DFT results

Task: estimate the PBEsol, of the electrons alone, at long wavelengths result for cubic Ca3Tb2Si3O12 (space group Ia-3d, #230).
Answer: refr. index 1.865 and n_max − n_min 0.000

Task: estimate the r²SCAN+rVV10 with independent particles and r²SCAN+rVV10's gap result for monoclinic TlPb2S2Br (space group C2/m, #12) (gap: own, wavelength: 589, thickness: 500).
Answer: independent-particle electronic dielectric constant 9.06

Task: estimate the HSE06 result for LiZnSb (space group F-43m).
Answer: high-frequency relative permittivity 13.94, lowest optical phonon frequency at Γ 175 1/cm and max. Gamma-point phonon frequency (incl. LO/TO splitting) 262 1/cm

Q: What does HSE06 give for PbSb2S4 (space group R-3m)?
A: The E_form is -0.3 eV/atom.

Q: What does r²SCAN give for trigonal Na2PdF6 (space group P321, #150)?
A: The maximum thickness-shear electromechanical coupling coefficient k² is 0.5 %, the highest e31,f of a substrate-clamped film is 0.08 C/m2 and the maximum piezoelectric energy-harvesting FOM (e31,f)²/(ε_0ε_r) is 0.2 GPa.

Task: estimate the r²SCAN result for tetragonal NaTlSe (space group P4/nmm, #129).
Answer: net magnetization 0.0 Bohr magnetons per atom

Task: estimate the r²SCAN+rVV10, from the optical spectrum result for rhombohedral Ni3In2Se2 (space group R-3m, #166).
Answer: intraband plasma frequency 3.27 eV

Q: What does r²SCAN give for monoclinic YZrTaO6 (space group Cc, #9)?
A: The net magnetization is 0.0 Bohr magnetons per atom.

Q: What does r²SCAN+rVV10 give for Ac2NbO4N (space group Pnma)?
A: The net magnetization is 0.0 Bohr magnetons per atom.

Task: estimate the r²SCAN+D4 result for orthorhombic SeOCl2 (space group Pnma, #62).
Answer: E_form -0.6 eV/atom

Task: estimate the r²SCAN result for tetragonal UIr2B2C (space group I4/mmm, #139).
Answer: net magnetization 0.3 Bohr magnetons per atom

Task: estimate the r²SCAN result for Ca4Si9O19F6 (space group P2).
Answer: mass density 2.69 g cm⁻³, E_hull (compound itself excluded from the hull) 44 meV atom⁻¹ and cohesive energy of the solid 6.19 eV/atom